DFT results

| Formula | Symmetry | System | Method | Remark | Electronic density of states near the Fermi level (within about 0.4 eV) [states/eV per atom] |
|---|---|---|---|---|---|
| Au5In | R32 | Sn substituting for In, 1 in 4 | TM | doubtful | 0.336 |
| HfZrCTe | P63mc | P substituting for Te, 1 in 8 | HSE06 | - | 0.162 |
| Ba7LaBi2Se4 | P1, #1 | pair in the middle configuration | WC | - | 0.741 |
| HfTi2Co2Li3 | Ama2, #40 | - | OFR2 | - | 0.755 |
| Mg14GaSn | P4/mmm, #123 | neutral magnesium vacancy (V_Mg) (site 1 of 5), periodic cell with 32 atoms | HSE06 | - | 0.339 |
| Sn5HgSe6 | C2/m, #12 | - | vdW-DF-C09 | - | 0.238 |
| Sr2PtPd3Si4 | C222, #21 | neutral nitrogen interstitial (N_i), periodic cell with 30 atoms | r2SCAN | - | 0.391 |
| TiTaSi4 | F222 | neutral Ti vacancy, 36-atom cell | r2SCAN | - | 0.288 |
| Ca2RhIn3 | R-3m, #166 | neutral indium antisite on the rhodium site (In_Rh), periodic cell with 24 atoms | HSEsol | - | 0.376 |
| La3Ru2 | R-3c | neutral H interstitial, 30-atom cell | optB88-vdW | doubtful: the cells may differ in a second way, such as a distortion that only some of them made, so their differences needn't come from the stated change | 0.603 |
| WAl4 | Cm | - | GAM | - | 0.338 |
| La6CoZn2 | P-62m | neutral Co interstitial, 27-atom cell | PBEsol | - | 1.116 |